1. ordered Mg0.375Zn0.625O (#156), P3m1 order with 25% unlike pairs: PBE+D3(BJ) (remark: doubtful: it includes the strain energy of another functional's geometry) relative energy vs. the P3m1 ordering with 12% heteroatomic pairs -1.136 meV atom⁻¹
2. ordered W0.5Mo0.5N (#194): PBE (remark: doubtful: it includes the strain energy of another functional's geometry) relative energy vs. the P3m1 ordering with 12% heteroatomic pairs -43.76 meV atom⁻¹
3. VMoN2 (P-3m1), P-3m1 order with 12% unlike pairs: PBE (remark: doubtful: it includes the strain energy of another functional's geometry) relative energy vs. the P3m1 ordering with 12% heteroatomic pairs 1.684 meV atom⁻¹